Computed values

Within DFT-PBEsol, Ta substituting for Zr in Zr2N2Te (space group P-3m1) (1 in 12) is found to have an electronic DOS in a window of about ±0.4 eV centered on the Fermi energy of 0.152 states/eV per atom.
A neutral vacancy on the nitrogen sublattice ($\mathrm{V_{N}}$) in Hf$_{4}$ZrN$_{4}$ (space group I4/m, #87) (supercell of 36 atoms) was studied in DFT-HSE06, where its electronic DOS in a window of about ±0.4 eV centered on the Fermi energy equals 0.300 states/eV per atom.
A neutral silicon-on-tin antisite ($\mathrm{Si_{Sn}}$) (next to 3 Ge and 1 Si) in SnGeSi$_{4}$ (space group P3m1, #156) (supercell of 36 atoms) was studied in DFT-PBEsol, where its electronic DOS in a window of about ±0.4 eV centered on the Fermi energy equals 0.077 states/eV per atom.
Sc$_{8}$CoAu$_{5}$Cu$_{2}$ (space group I4/mmm, #139) was studied in DFT-PBEsol, where its electronic DOS in a window of about ±0.4 eV centered on the Fermi energy equals 0.810 states/eV per atom, its spin polarization P close to the Fermi level equals -1.01 % and its enthalpy of mixing ΔH$_{mix}$ from the P4/mmm end members Sc$_{4}$Au$_{3}$Cu and Sc$_{4}$Co$_{3}$Cu equals 16.23 meV per atom.
Within r2SCAN+rVV10, a neutral Fe vacancy (13-fold site) in Fe6Al2B (space group P-62m) (27-atom cell) is found to have an electronic DOS in a window of about ±0.4 eV centered on the Fermi energy of 0.490 states/eV per atom, a spin polarization P close to the Fermi level of -47.69 %, a net spin magnetic moment per cell of 40.9 μ_B and a largest on-site spin moment of 2.703 μ_B.
Within DFT-PBEsol, V6IrNi (space group Pm-3) is found to have an electronic DOS in a window of about ±0.4 eV centered on the Fermi energy of 1.004 states/eV per atom.
Within r2SCAN+D3(BJ), Lu substituting for Hf in HfTiTe4 (space group P2/m) (1 in 4) is found to have an electronic DOS in a window of about ±0.4 eV centered on the Fermi energy of 0.278 states/eV per atom.
Within MS1, a neutral vacancy on the calcium sublattice ($\mathrm{V_{Ca}}$) in CaPd$_{2}$P$_{2}$ (space group P2/m, #10) (supercell of 30 atoms) is found to have an electronic DOS in a window of about ±0.4 eV centered on the Fermi energy of 0.364 states/eV per atom.
Au substituting for Pt in Pt2Si3 (space group P63/mmc) (1 in 16) was studied in AM05, where its electronic DOS in a window of about ±0.4 eV centered on the Fermi energy equals 0.294 states/eV per atom.
Within DFT-HSE06, VPd$_{5}$Au$_{2}$ (space group I4/mmm, #139) (remark: doubtful: a missing or small moment may come from starting with too little spin, or none) is found to have an electronic DOS in a window of about ±0.4 eV centered on the Fermi energy of 0.450 states/eV per atom.
Within DFT-HSE06, Ti$_{2}$RuAu (space group P4/mmm, #123) is found to have an electronic DOS in a window of about ±0.4 eV centered on the Fermi energy of 0.686 states/eV per atom.
An indium substitutional on palladium ($\mathrm{In_{Pd}}$) (site 1 of 2) in D022 TaPd$_{3}$ (space group I4/mmm, #139) (1-in-27 replacement) was studied in DFT-r2SCAN, where its electronic DOS in a window of about ±0.4 eV centered on the Fermi energy equals 0.386 states/eV per atom.